Computed values

Compound, Symmetry, System, Theory, Result
Sn2Au2Sb, Cmc2_1, "(010) surface, 18.8 Å film", DFT-r2SCAN, electronic DOS in a window of about ±0.2 eV centered on the Fermi energy 0.427 states/eV per atom
PtPd5, C2/m, "(010) surface, 8.2 Å film", DFT-r2SCAN, electronic DOS in a window of about ±0.2 eV centered on the Fermi energy 2.089 states/eV per atom
Ag2RuSc3, P4/mmm, -, DFT-HSE06, electronic DOS in a window of about ±0.2 eV centered on the Fermi energy 0.480 states/eV per atom
NbRu2Fe, P4/mmm, "(110) surface, 6.6 Å film", DFT-r2SCAN, electronic DOS in a window of about ±0.2 eV centered on the Fermi energy 0.854 states/eV per atom; DOS spin polarization near EF 7.79 %; largest local spin magnetic moment μ_spin 3.377 Bohr magnetons